First-principles data

formula & symmetry & system & theory & remark & defect formation enthalpy ΔH$_f$ [eV] \\
\hline
ordered HfSn$_{0.5}$Si$_{0.5}$O$_4$ & I$\bar{4}$m2 & neutral Hf vacancy (4-fold site), 24-atom cell, from the pure elements & PET-OMat-S (machine-learned potential) & - & 16.89 \\
ordered Zr$_{0.5}$Ti$_{0.5}$GeO$_4$ & Immm & neutral Zr vacancy, 48-atom cell, from the pure elements & LDA & doubtful: it includes the strain energy of another functional's geometry & 16.54 \\